First-principles data

4H-Ag, substitutional Ga atom (site 2 of 2), doped with 25% gallium / r2SCAN / density of electronic states g(E) within roughly 0.4 eV on either side of the Fermi level: 0.241 states/eV per atom
orthorhombic TaV2Si6 in C222, no. 21, neutral Ta monovacancy, 36-atom simulation cell, with respect to the elemental phases / r²SCAN+SOC (remark: doubtful: it includes the strain energy of another functional's geometry) / E_form: 3.42 eV
hexagonal Mg2Ni3As in P6_3/mmc, no. 194 / PBEsol / density of electronic states g(E) within roughly 0.4 eV on either side of the Fermi level: 0.521 states/eV per atom
cubic YScAl4 in F-43m, no. 216, Mg dopant on a Sc site, 1 in every 8 substituted / AM05 / density of electronic states g(E) within roughly 0.4 eV on either side of the Fermi level: 0.547 states/eV per atom
Mg3Ir2PdIn3, (10-10) surface slab, approximately 13 Å thick, indexed in the ordered unit cell, with Hg on the outermost In sites / r2SCAN / density of electronic states g(E) within roughly 0.2 eV on either side of the Fermi level: 0.428 states/eV per atom
monoclinic V2O5 in C2/m, no. 12, isolated sheet, 1L / r²SCAN+D3(BJ) / ionization energy: 9.08 eV
H-phase Ti2AlN, Ta dopant on an Al site, 1 in every 8 substituted / rev-vdW-DF2 / density of electronic states g(E) within roughly 0.4 eV on either side of the Fermi level: 0.533 states/eV per atom
TaPdTe2 in P21/c, sheet, 2 layers / HSE06+D3(BJ) / calculated VBM–CBM gap: 0.00 eV
monoclinic Ga8TaTe7 in Pm, no. 6, mid pair / r²SCAN+D3(BJ) / shortest Ta–Ta distance: 3.938 Å
tetragonal MgVGe in P4/nmm, no. 129, (100) surface, 9.5 Å thick / HSE06 / vacuum work function: 4.37 eV
tetragonal LiAgGa2S4 in I-4, no. 82 / AK13 / conduction-band effective mass: 0.52 m_0
tetragonal CaPd2SiP in I4mm, no. 107, neutral Si monovacancy, 25-atom simulation cell, with respect to the elemental phases / SevenNet-l3i5 (machine-learned potential) / E_form: 1.37 eV
cubic Mg2ZrRh in F-43m, no. 216, neutral Rh monovacancy, 32-atom simulation cell, with respect to the elemental phases / PET-OMAD-S (machine-learned potential) / E_form: 3.07 eV
tetragonal HfTaAg in P4/nmm, no. 129 / HSE06 / calculated VBM–CBM gap: 0.00 eV
orthorhombic Ta5Pt in Cmmm, no. 65 / HSE06 / calculated VBM–CBM gap: 0.00 eV
monoclinic La3Cu2Al3 in P2_1/m, no. 11, Pb dopant on an Al site (9-fold site), 1 in every 12 substituted / r2SCAN / unit-cell edge length a: 4.674 Å / b lattice parameter: 15.37 Å / lattice constant c: 5.753 Å / average of the 2 shortest interatomic distances from the doping site: 2.836 Å / relative change in mean atomic volume: 2.636 %
hexagonal BaSr2Ag6 in P6/mmm, no. 191, Li dopant on an Ag site, 1 in every 18 substituted / HSE06 / density of electronic states g(E) within roughly 0.4 eV on either side of the Fermi level: 0.366 states/eV per atom
YCo3Cu2 in P6/mmm, neutral Cu vacancy, 36-atom cell / PBEsol / density of electronic states g(E) within roughly 0.4 eV on either side of the Fermi level: 0.935 states/eV per atom / spin polarization near EF: -51.39 % / net spin magnetisation per cell: 21.74 μ_B / largest local spin magnetic moment μ_spin: 1.385 μ_B
Sr2TaO4 in I4/mmm, (100) surface, 6.0 Å film / MACE-MPA-0 (machine-learned potential) / surface energy per unit area: 0.74 J m-2
monoclinic WPt2Ni2 in C2/m, no. 12, (001) surface, 8.6 Å thick / r²SCAN+rVV10 / density of electronic states g(E) within roughly 0.2 eV on either side of the Fermi level: 1.082 states/eV per atom
monoclinic Sr2Ta2O7 in C2/m, no. 12, Cl dopant on an O site (3-fold site), 1 in every 21 substituted / optB86b-vdW / net spin magnetisation per cell: 1.002 μ_B
hexagonal Sc2ZrO in P6_3/mmc, no. 194, (11-20) surface, 7.9 Å thick / PBEsol / surface energy per unit area: 1.56 J m-2
tetragonal Ta4WRu3 in I4/mmm, no. 139, neutral Ru monovacancy (14-fold site), 32-atom simulation cell / r2SCAN / average outward movement of the atoms coordinating the defect site: -0.036 Å / largest displacement of a host atom: 0.066 Å
monoclinic Au5Cu2 in C2/c, no. 15, (110) surface, 8.9 Å thick / r²SCAN+SOC / vacuum work function: 5.02 eV
SrCa2Pt9 in C2/m, Mg substituting for Ca, 1 in 6 / HSE06 / density of electronic states g(E) within roughly 0.4 eV on either side of the Fermi level: 0.427 states/eV per atom
monoclinic Sc3Zn4Al2 in C2/m, no. 12, (110) surface, 7.7 Å thick / PBEsol / density of electronic states g(E) within roughly 0.2 eV on either side of the Fermi level: 0.865 states/eV per atom
hexagonal MgIn2P2 in P6_3/mmc, no. 194, As dopant on a P site, 1 in every 16 substituted / r2SCAN / density of electronic states g(E) within roughly 0.4 eV on either side of the Fermi level: 0.046 states/eV per atom
CoNi2, (001) surface slab, film thickness ~12 Å, {111}-oriented with respect to the parent cubic axes / HSE06 / calculated VBM–CBM gap: 0.00 eV
Ra4Mg4Sb3PH4 in P3m1 / r²SCAN+rVV10 (remark: doubtful: it includes the strain energy of another functional's geometry) / formation energy referenced to the P3m1 phases of RaMgPH and RaMgSbH: 5.678 meV atom⁻¹
triclinic AlPS3Se in P1, no. 1, Br dopant on a S site (site 2 of 3), 1 in every 18 substituted / r²SCAN+D3(BJ)-ATM / net spin magnetisation per cell: 1 μ_B / largest local spin magnetic moment μ_spin: 0.252 μ_B
orthorhombic Mg2Cd3Se2Te3 in Imm2, no. 44, (010) surface, 8.9 Å thick / PBEsol / ionization energy: 5.60 eV
monoclinic CrAuSe4 in P2/m, no. 10, neutral Se monovacancy (next to 2 Cr and 1 Se), 24-atom simulation cell / r2SCAN / average outward movement of the atoms coordinating the defect site: 0.004 Å / largest displacement of a host atom: 0.423 Å